DFT results

Task: estimate the ωB97X-D3(BJ) result for gaseous Ge(SH)3 (name: tris(sulfanyl)germanium).
Answer: distance from the germanium centre to a ligand sulfur atom 2.218 Å and angle between two Ge–S bonds 107 °

Task: estimate the HSE06 on r²SCAN geometries result for an O atom (bonded to 2 In and 1 Ga; 2.78 Å from the defect) at interstitial H (charge -1; as a hydroxyl; nearest metals In at 2.6 Å, In at 2.6 Å, In at 3.2 Å, Ga at 3.2 Å and In at 3.3 Å) in amorphous In-Ga oxide (In:Ga = 3:1) (remark: such values missed their lab check; a learned potential made the glass; it may ionize in a larger cell; metals trap two of the electrons, and in HSE06 such forms are almost never as stable as charge +1).
Answer: ¹⁷O QCC (C_Q) 6.07 MHz

Q: What does ωB97X-D3(BJ) give for gaseous MoBr4⁺ (doublet, cation of: molybdenum tetrabromide)?
A: The ZPVE is 0.112 eV, the lowest vibrational frequency in the harmonic approximation is 31 1/cm and the highest harmonic frequency ω_max is 402 1/cm.

Task: estimate the r²SCAN-D4//ωB97X-D3(BJ) result for the gas-phase dissociative electron attachment e⁻ + ZnMe(OSiMe3) → Zn(OSiMe3) + CH3⁻ (remark: not checked against measurements).
Answer: thermodynamic threshold (T = 0 K) 3.20 eV

Task: estimate the transition-state theory on optB88-vdW//r²SCAN+rVV10 result for tricarbonyl(cycloheptatriene)molybdenum adsorbed on a full inhibitor layer of acetic acid (bound by AcOH + OH* → C2H3O2* + H2O; 5.4 per nm²) on a-Al2O3 (7.2 OH/nm²) (1.11 nm² supercell) (remark: not checked against measurements; one patch of a glass that a learned potential made; the reference layer relaxed to a lower form; the slab has a lower form; with estimated vibrations).
Answer: activation energy for molecular desorption from the Arrhenius equation at 250 °C 0.77 eV, common logarithm of k_des in s⁻¹ for the molecularly adsorbed species leaving intact at 150 °C 8.7, common logarithm of k_des in s⁻¹ for the molecularly adsorbed species leaving intact at 250 °C 10.5 and common logarithm of k_des in s⁻¹ for the molecularly adsorbed species leaving intact at 350 °C 11.7

Q: What does harmonic transition-state theory on RPBE//rev-vdW-DF2 give for the reaction Ti(NH)Cl3* → Ti(HCl)NCl2* on N/Ti-terminated TiN(100) (remark: a bond is so stretched that an adsorbate may be little more than its pieces)?
A: The common logarithm of the rate constant of the back reaction in s⁻¹ at 300 °C is 13.1.

Q: What does r²SCAN on r²SCAN+rVV10 geometries give for the reaction Hf-O + HCl → Hf-Cl + H-O of one molecule with one Hf-O bond in HfSiO4 glass (averaged over 3 representative bonds) (remark: the same calculation in r2SCAN+rVV10 missed its lab check on reaction energies; a learned potential made the glass; the search is unsure in glasses with a metal; many such bonds gave no path; at some sites the attacked bond doesn't fully break)?
A: The energy of the product minus that of the free molecule plus the empty glass is 0.86 eV.

Q: What does r²SCAN on r²SCAN+rVV10 geometries give for a surface Ni atom (bonded to 4 Si, and to F of the adsorbate; 0.2 Å above the adsorbate-free surface's top heavy atom) beside reacted MoF6 (split into F4Mo (on Ni and Si) and 2 × F (on Si)) on clean NiSi(010) (Pnma setting, b the shortest axis) (surface coverage 0.89 nm⁻²) (remark: the thin slab distorts; the surface is metastable, as it has a lower form; other products may be lower)?
A: The net Bader charge of the nickel atom in the ground state is -0.33 e and the q_Bader(Ni) with the core hole (hole charge included) is 0.01 e.